Computed values

At the rev-vdW-DF2 level, the reaction MoHCp(CO)3* + H* → MoH(CO)3* + CpH* on Mo(110) (remark: this method missed its lab check; only an estimate, as no saddle converged; further bonds break past the saddle) shows an activation energy relative to the separately adsorbed reactants of 3.35 eV. According to r2SCAN+rVV10//rev-vdW-DF2, the reaction Ru(tmm)(CO)3* + O* → Ru(CO)3* + CH2C(CH2)CH2O* on Ru(0001) precovered with 5.0 O per nm² (1.59 nm² cell, tmm: trimethylenemethane) (remark: the same calculation in rev-vdW-DF2 missed its lab check on clean surfaces' barriers; the barrier may be too low, as DFT didn't follow the whole path; DFT didn't follow the whole path; the saddle is mainly another motion than the bond's breaking) has an activation energy relative to the separately adsorbed reactants of 1.37 eV.